compound, system, functional, remark, result
one CO2 molecule on free-standing monolayer h-BN with a triangular nine-atom hole (six B and three N) whose 9 rim atoms each carry one H, -, r2SCAN+rVV10, r2SCAN+rVV10 missed its lab check on the few such cases measured, physisorption energy (negative if bound) -0.300 eV; energy difference between the permeation transition state and the physisorbed state 0.203 eV
Rh(CH3C(O)CHC(CH2)O)(acac) adsorbed on Rh(111) precovered with 2.5 I per nm², "1.57 nm² cell, acac: acetylacetonate", rev-vdW-DF2, -, shortest bond from adsorbate Rh to surface Rh 2.65 angstrom; minimum bond length from adsorbed-species carbon to surface rhodium 2.14 angstrom; minimum bond length from adsorbed-species oxygen to surface rhodium 2.23 angstrom; longest C–C bond in the adsorbed species 1.51 angstrom; longest Rh-O bond length in the adsorbate 2.04 angstrom; longest C-O bond length in the adsorbate 1.36 angstrom
the gas-phase dissociation GaBr3(SMe2) → GaBr2(SMe2) + Br, -, B2GP-PLYP-D3(BJ)//ωB97X-D3(BJ), not checked against measurements, bond dissociation energy D_0 3.80 eV
wurtzite AlN co-doped with Zn (8.33% of cation sites) and Si (8.33% of cation sites), "-1% biaxially strained (0001) film, disorder represented by a single Al40Zn4Si4N48 SQS, concerted polarization flip through the flat-layered hexagonal structure", r2SCAN+rVV10, not checked against measurements, "polarization reversal barrier 532.0 meV per formula unit; E_reversed − E_initial (dopants fixed in place) 0.7 meV per formula unit; ½ΔP on switching, c-axis component 141.2 μC cm⁻²"
intermediate in the gas-phase formation of NbHI4 and BH2I from NbI5 and BH3 via ligand exchange, "singlet, both breaking and forming bonds present", PBE0-D3(BJ)//ωB97X-D3(BJ), not checked against measurements, enthalpy change from the free reactants at 298 K -93.7 kJ mol⁻¹
wurtzite AlN, "Cl substituting for N (ClN), charge -1, spin 1/2, about Cs symmetry, nucleus: Cl with 4 Al at 2.10 to 2.36 Å, part of the defect, 2.31 Å from the atom with the most spin", HSE06 hybrid DFT, the isotropic part lacks core polarization; in a test radical the isotropic part was over 25% off the all-electron value, smallest-magnitude principal component of A(³⁵Cl) -1.77 MHz; intermediate-magnitude principal value of the ³⁵Cl hyperfine tensor -12.4 MHz; largest-magnitude principal value of the ³⁵Cl hyperfine tensor 12.6 MHz
SiHCl3 adsorbed on the hydroxylated monoclinic ZrO2 (-111) surface (4.5 bridging OH/nm²), "molecular adsorbate, areal density 0.75 nm⁻²", r2SCAN+rVV10, "at best metastable, as a reacted form is lower in r2SCAN+rVV10; a bond of the surface opens", "adsorbate charge state from Bader charge analysis (net charge, electron gain negative) 0.09 e; ΔE_vac on adsorption 1.01 eV"
amorphous InGaZnO4 of low density (5.24 g/cm³), "Zn atom (bonded to 4 O; 2.91 Å from the defect) at interstitial H (charge -1; as H on metal; nearest metals Zn at 1.7 Å, Zn at 1.8 Å, Zn at 2.9 Å, In at 3.0 Å and Ga at 3.6 Å)", r2SCAN meta-GGA, such values missed their lab check; a learned potential made the glass; usually not the lowest form at this charge; includes a lasting rearrangement of the glass, C_Q(⁶⁷Zn) 23.5 MHz; asymmetry parameter of the nuclear quadrupole interaction 0.49
a Si vacancy near the interface of Si3N4 on Si(001), "1.1 Å into the Si from interface 2, at a site bonded to 2 N + 2 Si, Fermi level at the VBM of Si, against Si", HSE06 hybrid DFT, one site in one model; includes a wider rearrangement of the stack; not converged with the cell's size; not checked against measurements, formation energy for a defect charge of +1 3.43 eV
tetragonal SnO2 (P42/mnm) with 6.25% of the Sn atoms replaced by As (1.7×10²¹ cm⁻³), "regularly spaced neutral dopants, constrained to the pristine r2SCAN cell, no SO coupling", HSE06 on r2SCAN geometries, "not checked against measurements; the mass is rough, as the band is strongly mixed", "doped-to-undoped band velocity ratio at the Fermi surface, corrected for supercell band folding 1"
gas-phase ion-pair formation e⁻ + Ru(CO)3(CNMe) → Ru(CO)3⁺ + CNMe⁻ (as loosely held pieces) + e⁻, CNMe: methyl isocyanide, B2GP-PLYP-D3(BJ)//ωB97X-D3(BJ), not checked against measurements, thermochemical threshold at 0 K 10.13 eV
bcc Mo(110) / 3 atomic planes of O-terminated monoclinic MoO2(010) / bcc Mo(110) junction, "lowest layer named first, shared in-plane supercell holding 12:3:12 surface cells, peak strain 2.8%, angle between close-packed rows across the lower interface 12°, across the upper 12°", r2SCAN meta-GGA, this method missed its lab check; an idealized interface; a layer is distorted or partly rebuilt; a lower structure may exist, work of adhesion between the MoO2 and the upper Mo 3.21 J m-2